DFT results

At the DFT-r2SCAN level, LiNbO3-type zinc metagermanate shows a calculated density of 6.52 g/cc and a crystal binding energy relative to isolated atoms of 4.47 eV per atom.
According to r2SCAN+rVV10, Mg$_2$(NO$_3$)(OH)$_3$ in P2$_1$, monoclinic has a calculated density of 2.31 g/cc, a decomposition energy ΔE$_d$ (compound minus competing phases) of -18 meV per atom and a crystal binding energy relative to isolated atoms of 4.29 eV per atom.
According to DFT-r2SCAN, TlCuCdSiS$_4$ in P3$_1$, trigonal has a calculated density of 5.00 g/cc, a decomposition energy ΔE$_d$ (compound minus competing phases) of 34 meV per atom and a crystal binding energy relative to isolated atoms of 3.59 eV per atom.
According to DFT-r2SCAN, CaIr$_4$Sn$_2$Sb$_{10}$ in P1, triclinic has a calculated density of 9.15 g/cc, a decomposition energy ΔE$_d$ (compound minus competing phases) of 4 meV per atom and a crystal binding energy relative to isolated atoms of 4.14 eV per atom.
At the DFT-r2SCAN level, KNiF5 in P212121 shows a calculated density of 3.45 g/cc, a decomposition energy ΔE$_d$ (compound minus competing phases) of -27 meV per atom and a crystal binding energy relative to isolated atoms of 3.58 eV per atom.
According to DFT-r2SCAN, Ag$_3$In$_8$Ga in P422, tetragonal has a calculated density of 8.01 g/cc, a decomposition energy ΔE$_d$ (compound minus competing phases) of 33 meV per atom, a crystal binding energy relative to isolated atoms of 2.57 eV per atom and a total DOS at the Fermi energy of 0.38 per eV per atom.
At the DFT-r2SCAN level, Mg$_2$HfIr$_2$Ag in P4/mmm, tetragonal shows a calculated density of 11.94 g/cc, a decomposition energy ΔE$_d$ (compound minus competing phases) of 32 meV per atom, a crystal binding energy relative to isolated atoms of 5.14 eV per atom and a total DOS at the Fermi energy of 0.20 per eV per atom.
According to r2SCAN+rVV10, K5MnZrNbO5F6 in P-421m has a calculated density of 3.63 g/cc, a decomposition energy ΔE$_d$ (compound minus competing phases) of 10 meV per atom and a crystal binding energy relative to isolated atoms of 5.20 eV per atom.
At the DFT-r2SCAN level, Sc3HgN in Pm-3m shows a calculated density of 6.70 g/cc, a crystal binding energy relative to isolated atoms of 4.71 eV per atom and a total DOS at the Fermi energy of 0.162 per eV per atom.
According to DFT-r2SCAN, CePd₆O₈ in #225 has a calculated density of 6.72 g/cc, a decomposition energy ΔE$_d$ (compound minus competing phases) of 7 meV per atom and a crystal binding energy relative to isolated atoms of 4.63 eV per atom.
At the DFT-r2SCAN level, Ta$_4$Pt$_5$Ga$_4$ in P-43m, cubic shows a calculated density of 14.31 g/cc, a crystal binding energy relative to isolated atoms of 6.04 eV per atom and a total DOS at the Fermi energy of 0.287 per eV per atom.
According to DFT-r2SCAN, Cs$_2$Rb$_8$Cr$_{11}$Te$_{16}$ in Cm, monoclinic has a calculated density of 4.38 g/cc, a decomposition energy ΔE$_d$ (compound minus competing phases) of 34 meV per atom and a crystal binding energy relative to isolated atoms of 2.95 eV per atom.
According to DFT-r2SCAN, Si13C14P in R3 has a calculated density of 3.27 g/cc, a decomposition energy ΔE$_d$ (compound minus competing phases) of 39 meV per atom, a crystal binding energy relative to isolated atoms of 6.33 eV per atom and a total DOS at the Fermi energy of 0.06 per eV per atom.
At the r2SCAN+rVV10 level, germanium(II) bromide in Cmcm, orthorhombic shows a calculated density of 3.66 g/cc, a decomposition energy ΔE$_d$ (compound minus competing phases) of 25 meV per atom and a crystal binding energy relative to isolated atoms of 2.88 eV per atom.
In the lab, FeF3 (R-3c) shows a density of 3.52 g/cm³ (293 K). According to r2SCAN+U, iron trifluoride in Pm-3m, cubic has a calculated density of 3.27 g/cc and a decomposition energy ΔE$_d$ (compound minus competing phases) of 9 meV per atom.
In experiments on Be2GeO4 (R-3), the density is 3.868 g/cm³. According to DFT-r2SCAN, Be$_2$GeO$_4$ in I-42d, tetragonal has a calculated density of 4.24 g/cc, a decomposition energy ΔE$_d$ (compound minus competing phases) of 64 meV per atom and a crystal binding energy relative to isolated atoms of 5.69 eV per atom.